Computed values

1. bare RuO2(110), ordered monolayer of the phosphonic acid C4H11O3P (R-PO(OH)2 → RPO3H* + H*, R = butyl, H* on a surface anion), 5.1 molecules per nm², 2 per cell: r²SCAN+rVV10 on rev-vdW-DF2 geometries (remark: not checked against measurements; r2SCAN+rVV10's magnetism here may be an artefact) work function of the uncoated surface 5.61 eV
2. bare Ag(111), ordered monolayer of the thiol C11H25NS (R-SH → RS* + ½ H2, R = 11-aminoundecyl), 3.97 molecules per nm², 2 per cell: BEEF-vdW on rev-vdW-DF2 geometries (remark: not checked against measurements) work function of the uncoated surface 4.67 eV
3. bare (110)-oriented tantalum surface, ordered monolayer of the thiol C11H24OS (R-SH → RS* + ½ H2, R = 11-hydroxyundecyl), packing density 3.72 molecules/nm², 2 per supercell: optB88-vdW on rev-vdW-DF2 geometries (remark: not checked against measurements; noisy by about 0.05 eV) work function of the uncoated surface 4.99 eV
4. bare (0001) surface of θ-TaN ending in an Ta layer, ordered monolayer of the phosphonic acid C6H7O3P (R-PO(OH)2 → RPO3H* + ½ H2, R = phenyl), packing density 3.84 molecules/nm², 2 per supercell: r²SCAN+rVV10 on rev-vdW-DF2 geometries (remark: not checked against measurements) work function of the uncoated surface 5.24 eV
5. bare (111)-oriented aluminum surface, ordered monolayer of the carboxylic acid C12H24O2 (R-COOH → RCOO* + ½ H2, R = undecyl), packing density 4.84 molecules/nm², 1 per supercell: r²SCAN+rVV10 on rev-vdW-DF2 geometries (remark: not checked against measurements) work function of the uncoated surface 4.21 eV
6. unfunctionalized ZrN(100), ordered monolayer of the phosphonic acid C8H19O3P (R-PO(OH)2 → RPO3H* + ½ H2, R = octyl), packing density 3.18 molecules/nm², 1 per supercell: optB88-vdW on rev-vdW-DF2 geometries (remark: not checked against measurements; noisy by about 0.05 eV) work function of the uncoated surface 2.70 eV
7. bare (0001)-oriented cobalt surface, ordered monolayer of the thiol C12H26S (R-SH → RS* + ½ H2, R = dodecyl), packing density 4.76 molecules/nm², 1 per supercell: optB88-vdW on rev-vdW-DF2 geometries (remark: not checked against measurements; noisy by about 0.05 eV) work function of the uncoated surface 5.24 eV
8. bare (111)-oriented iridium surface, ordered monolayer of the carboxylic acid C5H10O2 (R-COOH → RCOO* + ½ H2, R = butyl), packing density 3.93 molecules/nm², 1 per supercell: r²SCAN+rVV10 on rev-vdW-DF2 geometries (remark: not checked against measurements) work function of the uncoated surface 5.64 eV
9. bare (110)-oriented copper surface, ordered monolayer of the thiol C18H38S (R-SH → RS* + ½ H2, R = octadecyl), packing density 3.72 molecules/nm², 1 per supercell: rev-vdW-DF2 (remark: not checked against measurements) work function of the uncoated surface 4.73 eV
10. unfunctionalized RuAl(110), ordered monolayer of the alkyne C10H18 (R-C≡CH → RCC* + ½ H2, R = octyl), packing density 3.99 molecules/nm², 1 per supercell: optB88-vdW on rev-vdW-DF2 geometries (remark: not checked against measurements; r2SCAN+rVV10's magnetism here may be an artefact; noisy by about 0.05 eV) work function of the uncoated surface 4.92 eV
11. bare (111)-oriented platinum surface, ordered monolayer of the phosphonic acid C11H26NO3P (R-PO(OH)2 → RPO3H* + ½ H2, R = 11-aminoundecyl), packing density 5 molecules/nm², 1 per supercell: optB88-vdW on rev-vdW-DF2 geometries (remark: not checked against measurements; noisy by about 0.05 eV) work function of the uncoated surface 5.99 eV
12. bare (111)-oriented rhodium surface, ordered monolayer of the alcohol C12H26O (R-OH → RO* + ½ H2, R = dodecyl), packing density 4.02 molecules/nm², 1 per supercell: optB88-vdW on rev-vdW-DF2 geometries (remark: not checked against measurements; noisy by about 0.05 eV) work function of the uncoated surface 5.46 eV